Calculated properties

cubic Si (silicon) (No. 227), Cu_i at the Lomer dislocation, Burgers vector 1/2⟨110⟩, line along ⟨110⟩, glide plane (001), core structure: 5/7 ring, one defect per 15.4 Å of line by r2SCAN meta-GGA (remark: not checked against measurements; the crystal between the cell's cores is strongly sheared) => +1/0 charge-state transition energy at the dislocation core, referenced to the bulk valence band edge 0.40 eV, 0/-1 charge-state transition energy at the dislocation core, referenced to the bulk valence band edge 0.49 eV, +1/0 charge-state transition energy in the bulk crystal, away from the dislocation, referenced to the bulk valence band edge 0.66 eV
hexagonal SiC (silicon carbide) (No. 186), S_C at a 30° C-core Shockley partial on the (0001) basal plane, 4H polytype, Burgers vector 1/3⟨1-100⟩, line along ⟨11-20⟩, glide plane (0001), core structure: glide set, with its core atoms paired along the line, one defect per 12.3 Å of line by r2SCAN meta-GGA (remark: not checked against measurements) => +1/0 charge-state transition energy at the dislocation core, referenced to the bulk valence band edge 0.94 eV, +2/+1 charge-state transition energy in the bulk crystal, away from the dislocation, referenced to the bulk valence band edge 2.11 eV, +1/0 charge-state transition energy in the bulk crystal, away from the dislocation, referenced to the bulk valence band edge 2.38 eV
cubic GaAs (gallium arsenide) (No. 216), As-site S at a perfect 60° dislocation with As core, Burgers vector 1/2⟨110⟩, line along ⟨110⟩, glide plane (111), core structure: glide set, with a 5/7 ring and a single period, one defect per 16.0 Å of line by HSE06 on r²SCAN geometries (remark: not checked against measurements; includes the potential of a charged line, which depends on the cell) => +1/-1 charge-state transition energy at the dislocation core, referenced to the bulk valence band edge 0.98 eV
hexagonal GaN (gallium nitride) (No. 186), Cr substituting for Ga at a mixed (a+c) threading dislocation, Burgers vector 1/3⟨11-23⟩, line along [0001], glide plane (1-100), lowest core structure found, one defect per 10.4 Å of line by r2SCAN meta-GGA (remark: not checked against measurements) => +3/+2 charge-state transition energy at the dislocation core, referenced to the bulk valence band edge 0.96 eV, +2/+1 charge-state transition energy at the dislocation core, referenced to the bulk valence band edge 1.29 eV, +1/0 charge-state transition energy at the dislocation core, referenced to the bulk valence band edge 1.30 eV, +1/0 charge-state transition energy in the bulk crystal, away from the dislocation, referenced to the bulk valence band edge 1.82 eV